DFT (r2SCAN) gives BaMgZn2Ga2 (P-3m1) a N(E) within ~0.2 eV of EF of 0.420 states/eV per atom, a Drude plasma energy ħω_p averaged over directions of 4.639 eV, a ħω_p,ab of 4.947 eV, an unscreened plasma frequency along c of 3.950 eV, a direction-averaged ρλ of 15.64 10⁻¹⁶ Ω m² and a basal-plane ρλ of 14.24 10⁻¹⁶ Ω m².

DFT (PBEsol) gives tetragonal Cs2NaAlBr5F (I4mm, tetragonal) a calculated band gap of 2.83 eV.